formula  case  functional  remark  result
N occupying the oxygen site in underdense a-InGaZnO4 (ρ = 5.53 g cm⁻³)  threefold O site in the pristine host, with Ga at 1.86 Å, Zn at 1.96 Å and In at 2.11 Å  HSE06 (relaxed in HSE06)  a learned potential made the glass; not checked against measurements, and a related check on crystals missed; the RPA puts such levels lower in energy; one site in one model  (-/+) thermodynamic transition level below the conduction band edge 0.90 eV
O interstitial in an amorphous Ga-Zn mixed oxide (Ga:Zn = 1:5 by moles of metal)  peroxo species when q = 0, r(O–Zn) = 1.93, 2.08 Å and, for the partner atom, r(O′–Zn) = 1.94, 1.98 Å  DFT (r2SCAN)  a learned potential made the glass; not checked against measurements, and a related check on crystals missed; a single hole may be bound too weakly; one site in one model; includes a lasting rearrangement of the glass; a lower form of another sort isn't counted; the holes would rather be in the valence band  (2-/-) thermodynamic transition level below the conduction band edge 1.51 eV; (2-/-) thermodynamic transition level above the valence band edge -0.19 eV
O interstitial in an amorphous In-Zn mixed oxide (In:Zn = 1:2 by moles of metal)  site that forms a peroxide in charge state 0, with O–In bond lengths of 2.23 and 2.32 Å for one O and 2.19, 2.29 and 2.41 Å for the other  HSE06 (relaxed in HSE06)  a learned potential made the glass; not checked against measurements, and a related check on crystals missed; one site in one model  (-/0) thermodynamic transition level below the conduction band edge 0.41 eV; (2-/-) thermodynamic transition level below the conduction band edge 1.07 eV; (2-/0) thermodynamic transition level above the valence band edge 1.53 eV; (-/0) thermodynamic transition level above the valence band edge 1.86 eV; (2-/-) thermodynamic transition level above the valence band edge 1.20 eV
hole-induced peroxide defect (self-trapped holes, net charge +2) in amorphous In-Ga-Zn oxide of atomic ratio In:Ga:Zn = 5:1:6  location: within a few Å of O (VBM site), original bonds: Zn 1.89 Å, Zn 1.93 Å, Zn 1.95 Å, Zn 2.04 Å  DFT (r2SCAN)  a learned potential made the glass; not checked against measurements, and a related check on crystals missed; one site in one model; the holes would rather be in the valence band  (0/2+) thermodynamic transition level below the conduction band edge 1.29 eV; (0/2+) thermodynamic transition level above the valence band edge -0.17 eV
O interstitial in an amorphous In-Ga mixed oxide (In:Ga = 2:1 by moles of metal)  site that forms a peroxide in charge state 0, with O–In bond lengths of 2.14 and 2.15 Å for one O and 2.27, 2.28 and 2.63 Å for the other  hybrid DFT (HSE06)  a learned potential made the glass; not checked against measurements, and a related check on crystals missed; a single hole may be bound too weakly; one site in one model; includes a lasting rearrangement of the glass; a lower form of another sort isn't counted  (-/0) thermodynamic transition level below the conduction band edge -0.23 eV; (-/0) thermodynamic transition level above the valence band edge 2.49 eV
O interstitial in 2:3:1 (In:Ga:Zn) amorphous In-Ga-Zn oxide  site whose relaxed q = 0 state is a peroxy group, bonds in Å: first O to In 2.13 and 2.19, second O to Ga 2.00 and Zn 2.01  DFT (r2SCAN)  a learned potential made the glass; not checked against measurements, and a related check on crystals missed; the RPA puts such levels lower in energy; one site in one model  (2-/0) thermodynamic transition level below the conduction band edge 0.72 eV
an O vacancy holding one H in amorphous Ga-Zn oxide (Ga:Zn = 1:2)  mean over 4 sites with 1 Ga + 2 Zn around the site  hybrid DFT (HSE06)  a learned potential made the glass; not checked against measurements; the RPA puts such levels lower in energy; some of its traps are shallow in r2SCAN, and may ionise in a larger cell  (-/+) thermodynamic transition level below the conduction band edge -0.32 eV; EC − ε(+1/-1) after any downhill hop in each charge state -0.51 eV
O interstitial in an amorphous In-Ga mixed oxide (In:Ga = 3:1 by moles of metal)  at a site where it rests at charge 0 as a peroxide ion, with O bonded to In at 2.12 Å, In at 2.13 Å, In at 2.63 Å, and O bonded to In at 2.16 Å, In at 2.41 Å, In at 2.54 Å  DD-PBE0  a learned potential made the glass; not checked against measurements, and a related check on crystals missed; one site in one model  (2-/0) thermodynamic transition level below the conduction band edge 0.84 eV; (2-/0) thermodynamic transition level above the valence band edge 2.11 eV
N on O's site in amorphous In-Ga oxide (In:Ga = 1:2)  at an O site originally bonded to Ga at 1.88 Å, Ga at 1.91 Å, Ga at 1.95 Å  DD-PBE0  a learned potential made the glass; not checked against measurements, and a related check on crystals missed; one site in one model  (-/+) thermodynamic transition level below the conduction band edge 1.55 eV; (-/+) thermodynamic transition level above the valence band edge 2.45 eV
N_O in amorphous In-Ga oxide (In:Ga = 1:1)  avg. over sites  hybrid DFT (HSE06)  a learned potential made the glass; not checked against measurements, and a related check on crystals missed; a single hole may be bound too weakly  (0/+) thermodynamic transition level below the conduction band edge 0.61 eV; (-/0) thermodynamic transition level below the conduction band edge 0.85 eV; (0/+) thermodynamic transition level above the valence band edge 2.04 eV; (-/0) thermodynamic transition level above the valence band edge 1.80 eV
O interstitial in 1:1:2 (In:Ga:Zn) amorphous In-Ga-Zn oxide  local structure when q = 0: peroxide unit, one O bound to Ga/In at 1.93/2.19 Å, the other to In/Zn at 2.07/2.20 Å  DD-PBE0  a learned potential made the glass; not checked against measurements, and a related check on crystals missed; one site in one model  (2-/0) thermodynamic transition level below the conduction band edge 1.36 eV; (2-/0) thermodynamic transition level above the valence band edge 2.14 eV